Task: estimate the r2SCAN on HSE06 geometries result for Y substituting for In (Y(In)) in bixbyite In₂O₃ (charge +1, spin 1/2, on the In site with 6 O at a mean 2.19 Å, about C2 symmetry, nucleus: In with 6 O at 2.12 to 2.23 Å, 4.96 Å from the atom with the most spin, mean of 2 alike).
Answer: quadrupole coupling eQVzz/h of ¹¹⁵In -123 MHz and net spin on the atom (in its Voronoi cell) 0.000 electrons

Q: What does PBEsol on HSE06 geometries give for a Zn-site vacancy (V(Zn)) in InGaZnO₄ (space group P2/m) (Ga and Zn ordered in rows, charge +1, spin 1/2, about C1 symmetry, nucleus: In with 6 O at 2.15 to 2.23 Å, 4.69 Å from the atom with the most spin) (remark: the state is in doubt)?
A: The quadrupole coupling eQVzz/h of ¹¹⁵In is 187 MHz and the net spin on the atom (in its Voronoi cell) is 0.000 electrons.